- Ba6Ni5O15 in R32: vdW-DF2 volume per atom 15.1 A^3/atom